DFT results

## ordered Sc<sub>0.5</sub>In<sub>0.5</sub>N (No. 160)
MACE-MPA-0 (machine-learned potential) results
atomic volume: 15.4 A^3/atom

## ZrSn<sub>2</sub>S<sub>3</sub>Se<sub>3</sub> (No. 156), biaxially strained by -0.5% in the (0001) plane
HSE06+D3(BJ) results
atomic volume: 22.9 A^3/atom

## YAgSeS (No. 156)
rMS-RPBEl results
atomic volume: 25.2 A^3/atom

## zinc-blende magnesium selenide (No. 216), biaxially strained by -1.2% in the (001) plane
r2SCAN results
atomic volume: 26.0 A^3/atom

## Na<sub>2</sub>N<sub>2</sub>Cl (No. 12)
HSE06 results
atomic volume: 17.2 A^3/atom

## Sr<sub>2</sub>SnPbSi (No. 6), biaxially strained by +2.4% in the (010) plane
r2SCAN+SOC results
atomic volume: 32.3 A^3/atom

## Cd4SSe3 (R3m), -2% biaxial strain in the (0001) plane
Stillinger-Weber (force field) results
atomic volume: 26.2 A^3/atom

## ordered Mg<sub>0.5</sub>Zn<sub>0.5</sub>O (No. 59), biaxially strained by +3% in the (100) plane
PBEsol results
atomic volume: 9.9 A^3/atom